triclinic CuC₂N₂Se₂ (P-1) by rVV10 -> largest spin moment on one atom 0.398 μB, density of states within about 0.2 eV of the Fermi level 0.314 states/eV per atom, spin polarisation near the Fermi level -18.20 %